DFT (PBEsol) predicts that BaLaFe<sub>2</sub>O<sub>5</sub> in #123 has a density of 6.796 g/cm³, a mean distance to the nearest neighbour of 2.113 Å, a lattice constant a of 3.903 Å, a lattice constant c of 7.507 Å and a mean distance from the La site to its 8 nearest neighbours of 2.505 Å.